Crystal & Space group & Theory & Result \\
\hline
LaLuSe3 & Cmcm & r²SCAN+rVV10 & computed E_g^dir 1.25 eV \\
PbRh3 & #221 & DFT (r2SCAN) & V/N 15.8 Å³/atom \\